rev-vdW-DF2 gives an In substitutional on W in WMoTe4 in No. 187 (1 in 4) a substitution energy E_sub of 2.11 eV.

r2SCAN meta-GGA gives a two-dimensional structure of CdSn5O6 in No. 25 (2 layers) (remark: doubtful) an electron affinity (EA) of 3.25 eV.